| compound | symmetry | system | functional | remark | ⁹¹Zr nuclear quadrupole coupling constant (NQCC) [MHz] |
|---|---|---|---|---|---|
| monoclinic ZrO<sub>2</sub> | - | Ga-for-Zr substitution next to a Ti-for-Zr substitution, charge 0, spin 1/2, about C1 symmetry, nucleus: Zr with 7 O at 2.05 to 2.23 Å, 2.15 Å from the atom with the most spin | PBEsol on HSE06 geometries | not checked against measurements; a lower, rearranged state exists | -29.6 |
| ordered Hf<sub>0.5</sub>Zr<sub>0.5</sub>O<sub>2</sub> | Pc, no. 7 | F-for-O substitution next to a Ti-for-Hf substitution, polar orthorhombic phase, Hf and Zr in alternate (001) planes, charge +2, spin 1/2, on the O site with 1 Hf and 2 Zr at a mean 2.11 Å, about C1 symmetry, nucleus: Zr with 7 O at 2.02 to 2.36 Å, 2.36 Å from the atom with the most spin | r2SCAN on HSE06 geometries | not checked against measurements | -44.4 |